{"compound": "ErIr2Si2", "space_group": "I4/mmm, No. 139", "system": "neutral erbium-site vacancy, 25-atom supercell", "method": "r²SCAN+SOC", "remark": "doubtful", "density of states within about 0.4 eV of the Fermi level [states/eV per atom]": 0.594}
{"compound": "C4Hf4NZr", "space_group": "R3m, No. 160", "system": "titanium incorporated on the zirconium sublattice, substituted fraction x = 1/4", "method": "HSE06 hybrid DFT", "density of states within about 0.4 eV of the Fermi level [states/eV per atom]": 0.118}
{"compound": "AgGa2Sc4Zn", "space_group": "R-3m, No. 166", "system": "neutral scandium antisite on the gallium site, 32-atom supercell", "method": "HSE06 hybrid DFT", "density of states within about 0.4 eV of the Fermi level [states/eV per atom]": 0.577}
{"compound": "CaHf2Ni9", "space_group": "C2/m, No. 12", "method": "r2SCAN meta-GGA", "density of states within about 0.4 eV of the Fermi level [states/eV per atom]": 0.870, "spin polarisation near the Fermi level [%]": -26.12, "largest spin moment on one atom [μB]": 0.308}
{"compound": "Sr2Mg5Si3", "space_group": "P4mm", "system": "neutral Si-on-Mg antisite (8-fold site), 30-atom cell", "method": "HSE06 hybrid DFT", "density of states within about 0.4 eV of the Fermi level [states/eV per atom]": 0.192}
{"compound": "Cu4InTi3", "space_group": "P4/mmm, No. 123", "method": "GGA-PBEsol", "density of states within about 0.4 eV of the Fermi level [states/eV per atom]": 0.875, "spin polarisation near the Fermi level [%]": 5.98, "largest spin moment on one atom [μB]": 0.686}
{"compound": "molybdenum monoarsenide (MoAs)", "space_group": "P-6m2, No. 187", "method": "SCAN", "density of states within about 0.4 eV of the Fermi level [states/eV per atom]": 0.431}
{"compound": "A15 PdTi3", "system": "cadmium incorporated on the palladium sublattice, substituted fraction x = 1/8", "method": "EV93", "density of states within about 0.4 eV of the Fermi level [states/eV per atom]": 1.317}